Calculated properties

| Formula | Space group | Case | Method | Remark | Defect formation energy [eV] |
|---|---|---|---|---|---|
| tantalum tungsten molybdenum phosphide (TaWMoP3) | #25 | neutral W vacancy defect (Vac_W) (site 1 of 2), 48-atom cell, chemical potentials of the pure elements | DFT (r2SCAN) | - | 1.49 |
| Al2Se3 | I41md | neutral Al vacancy, 30-atom cell, Al-rich | DFT (PBEsol) | - | 3.29 |
| ordered LaIr2Sn1.5Ge0.5 | #115 | neutral Ge-on-Sn antisite (Ge_Sn) (4-fold site), 30-atom cell, chemical potentials of the pure elements | optB88-vdW | doubtful: it includes the strain energy of another functional's geometry | -1.11 |
| MgIn2Bi | P4/mmm | neutral Bi-on-In antisite, 32-atom cell, from the pure elements | DFT-LDA | doubtful: it includes the strain energy of another functional's geometry | 0.06 |
| Pt5SiBi | P4/mmm | neutral Bi-on-Pt antisite (11-fold site), 28-atom cell, from the pure elements | rMS-RPBEl | doubtful: it includes the strain energy of another functional's geometry | 1.98 |
| ordered PtS0.8SeTe0.2 | #156 | neutral Se-on-S antisite (Se_S) (site 2 of 4), 45-atom cell, chemical potentials of the pure elements | r2SCAN+D3(BJ) | - | 0.06 |
| intermetallic Fe6PdNi5 | #65 | neutral Fe vacancy defect (Vac_Fe) (next to 4 Fe, 6 Ni and 2 Pd), 36-atom cell, chemical potentials of the pure elements | GAM | doubtful: it includes the strain energy of another functional's geometry | 2.18 |
| zirconium iridium platinum silicide (Zr2Ir3PtSi4) | #115 | neutral Zr self-interstitial (Zr_i), 30-atom cell, chemical potentials of the pure elements | DFT (PBEsol) | - | 4.38 |
| RuIrNi2Al4 | R-3m | neutral Al-on-Ir antisite, 32-atom cell, from the pure elements | AM05 | doubtful: it includes the strain energy of another functional's geometry | 2.19 |
| ordered W0.6Mo0.4Ge0.2Si1.8 | #42 | neutral Ge-on-W antisite (Ge_W) (next to 3 Ge and 7 Si), 45-atom cell, chemical potentials of the pure elements | r2SCAN+rVV10 | - | 5.57 |
| Sr2MgS3 | P-3m1 | neutral Sr vacancy, 24-atom cell, from the pure elements | r2SCAN+rVV10 | - | 7.94 |
| intermetallic In10Sn4Bi | #87 | neutral Sn vacancy defect (Vac_Sn), 30-atom cell, chemical potentials of the pure elements | PET-OMAD-S (machine-learned potential) | - | 0.42 |